Within r2SCAN, a Si substitutional on Hf (Si_{Hf}) in orthorhombic HfO2 (hafnium dioxide) in No. 29 (spin state with total moment 1 μB for defect charge -1 and 0 μB for defect charge -2) (remark: such energies were too low in their lab check) is found to have a vertical defect-to-conduction-band transition energy, initial charge -2 of 1.83 eV and a vertical optical emission energy, defect to valence band, charge -2 before capture of 3.10 eV.